Computed values

| Compound | Space group | System | Theory | Remark | Surface energy [J/m2] |
|---|---|---|---|---|---|
| (11-20) NbWCN surface | P3m1 | slab thickness = 5.9 Å | PBE | - | 3.1 |
| nickel monoaluminide (NiAl) | P213 | (001) face, slab thickness = 4.6 Å | PW91 | - | 1.7 |
| (10-10) Co2NiSi6 surface | P-3m1 | slab thickness = 9.8 Å | LDA | doubtful: it includes the strain energy of another functional's geometry | 2.3 |
| (10-11) LaAu2 surface | P6/mmm | slab thickness = 8.1 Å | PBEsol | - | 0.8 |
| (11-20) CuPt-ordered GaAlAs2 surface | - | slab thickness = 6.0 Å | PET-OMat-S (machine-learned potential) | - | 0.7 |
| (001) FeB-type titanium monosilicide surface | - | slab thickness = 5.0 Å | rev-vdW-DF2 | doubtful: it includes the strain energy of another functional's geometry | 2.6 |
| (010) Ti5VC6 surface | C2/m | slab thickness = 4.5 Å | PET-OMat-S (machine-learned potential) | - | 3.4 |
| (001) Pt2Mo-type VNi2 surface | - | slab thickness = 3.8 Å | r²SCAN | doubtful: it includes the strain energy of another functional's geometry | 3.0 |